Simulation summary

Within ωB97X-D3(BJ), gaseous SeOF4⁺ (doublet, cation of: tetrafluorooxoselenium) is found to have a distance between the selenium and oxygen atoms of 1.702 Å, a minimum Se–F distance between central atom and ligand of 1.641 Å, a maximum Se–F distance (central atom to ligand) of 1.673 Å, a smallest F–Se–F bond angle of 92 °, a maximum F-Se-F angle of 174 ° and a smallest fluorine–selenium–oxygen angle of 87 °. gaseous SeOCl2 (name: dichlorooxoselenium) was studied in ωB97X-D3(BJ), where its distance between the selenium and oxygen atoms equals 1.588 Å, its centre-to-ligand Se–Cl distance equals 2.181 Å, its θ_Cl-Se-Cl equals 96 ° and its θ_Cl-Se-O equals 105 °.